{"compound": "monoclinic HfO₂(1̄11) hydroxylated to 2.3 bridged and 2.3 terminal OH groups/nm²", "system": "surface Hf atom (bonded to 6 O, and to N of the adsorbate; 1.8 Å below the adsorbate-free surface's top heavy atom) beside intact adsorbed SiH3(NEt2), coverage 0.76 per nm²", "method": "HSE06 ΔSCF on r2SCAN+rVV10 geometries", "remark": "its lab check passed, but had no case like this; its calibration, in a metal, may not carry over; less sure for a transition metal in a compound", "E_B(Hf 4f7/2) (adsorbate-free surface E_vac = 0, calibrated to one experimental line) [eV]": 21.41}
{"compound": "bare α-Al₂O₃(11̄02) slab", "system": "ordered monolayer of the thiol C18H38S (R-SH → RS* + H*, R = octadecyl, H* on a surface anion), 4.11 molecules per nm², 1 per cell", "method": "rev-vdW-DF2", "N_gauche in the tails [per cell]": 0, "average number of bonds between adsorbate and surface, N_b [per molecule]": 1, "d(S_mol–Al_surf) [Å]": 2.31}
{"compound": "hexagonal lanthanum oxide", "system": "O self-interstitial complexed with a Ge atom occupying a La lattice site (Oᵢ–Ge_La), charge 0, spin 1/2, about C1 symmetry, nucleus: La with 7 O at 2.36 to 2.72 Å, 2.63 Å from the atom with the most spin", "method": "r2SCAN on HSE06 geometries", "remark": "this charge is never the stable one", "net spin within the atom's Voronoi cell [electrons]": -0.003}
{"compound": "molybdenum mononitride", "space_group": "Pnma, orthorhombic", "system": "Ir atom occupying a Mo lattice site (Ir_Mo)", "method": "r2SCAN", "partial charge on iridium from Bader analysis [e]": 0.82, "local magnetic moment on Ir [Bohr magnetons]": 0, "V_rel [Å³]": 0.2, "minimum Ir-N distance [Å]": 2.15, "minimum Ir-Mo distance [Å]": 2.76}
{"compound": "the reactant complex of the gas-phase oxidative addition Rh(acac) + H2S → RhH(acac)(SH)", "system": "triplet; acac: acetylacetonate", "method": "ωB97X-D3(BJ)", "S-H bond length (bond that breaks during the reaction) [Å]": 1.35, "bond order (Mayer) of the S–H bond broken on going from reactants to products": 0.95, "Rh–S separation for the bond created by the reaction [Å]": 2.32, "Mayer bond index of the Rh-S bond that the reaction creates": 0.68, "Rh–H separation for the bond created by the reaction [Å]": 2.89, "Mayer bond index of the Rh-H bond that the reaction creates": 0.00}
{"compound": "In-Zn-O in the amorphous phase (In:Zn at. ratio 2:1)", "system": "In atom (bonded to 6 O; 3.86 Å from the defect) at interstitial H (charge -1; as H on metal; nearest metals In at 1.8 Å, In at 1.8 Å, In at 3.2 Å, In at 3.5 Å and In at 3.6 Å)", "method": "r2SCAN", "remark": "such values missed their lab check, which had only other elements; a learned potential made the glass; usually not the lowest form at this charge; includes a lasting rearrangement of the glass", "¹¹⁵In nuclear quadrupole coupling constant (C_Q) [MHz]": -125, "η (EFG)": 0.27}
{"compound": "niobium", "space_group": "Im3̄m, cubic", "system": "Cl bound to a monovacancy, Cl next to 5 Nb, including the vacancy's formation, Cl taken from Cl2 gas", "method": "r2SCAN", "remark": "not checked against measurements", "energy of solution ΔE_sol (ZPE not included) [eV]": 0.90, "E_sol (with ZPE) [eV]": 0.92}
{"compound": "alpha-quartz silica", "space_group": "P3₂21, trigonal", "system": "O vacancy defect complexed with a F atom occupying an O lattice site (Vac_O–F_O), net spin 0 μB at charge +1 and 1 μB at charge 0", "method": "HSE06", "generalized coordinate change ΔQ, charge states +1/0 [amu^½ Å]": 4.71, "max. atomic displacement, +1/0 [Å]": 0.75}